Simulation summary

At the GGA-PBEsol level, the surface step with line direction [1-10] on the (110) plane of nickel monoaluminide (NiAl) (Pm-3m) (1 ML step without reconstruction, from vicinal (3 3 -1) (w<sub>terrace</sub> = 8.6 Å), 2nd most stable step-edge termination at mid-range μ in PBEsol, CN_min = 7 (Ni), ΔN_Al = −0.5 per period referenced to bulk and terraces) (remark: rough, as it depends on the slab's thickness; such dipoles came out smaller than the few measured ones) shows a dipole moment per step-edge period μ<sub>step</sub> (positive for a work function decrease) of 0.115 D. At the GGA-PBEsol level, the A step (close-packed, with a square microfacet) on the (111) surface of Ir (Fm-3m) (unreconstructed, one layer high, from the vicinal (557) surface with terraces 13.3 Å wide) (remark: such dipoles came out smaller than the few measured ones) shows a dipole moment per step-edge period μ<sub>step</sub> (positive for a work function decrease) of 0.151 D. At the LDA on rescaled PBEsol geometries level, the surface step with line direction [001] on the (110) plane of ruthenium aluminide (RuAl) (Pm-3m) ((430) vicinal model, 14.7 Å terrace width, non-reconstructed one-layer step, energetically preferred edge termination in PBEsol halfway between the chemical potential limits, 8-coordinate Al as its lowest-coordinated atom, aluminum surplus of 0.5 atoms per edge repeat referenced to crystal and terraces) (remark: such dipoles came out smaller than the few measured ones) shows a dipole moment per step-edge period μ<sub>step</sub> (positive for a work function decrease) of 0.221 D. According to LDA on rescaled PBEsol geometries, the A-type step on the (111) surface of cobalt disilicide (CoSi<sub>2</sub>) (CaF2 structure, single-trilayer step on unreconstructed (223) vicinal, complete Si/Co/Si terraces of width 15.2 Å, next-to-lowest-energy PBEsol edge termination at the center of the chemical potential window, 5-coordinate Si as its least coordinated site, stoichiometry preserved) (remark: such dipoles came out smaller than the few measured ones) has a dipole moment per step-edge period μ<sub>step</sub> (positive for a work function decrease) of 0.240 D.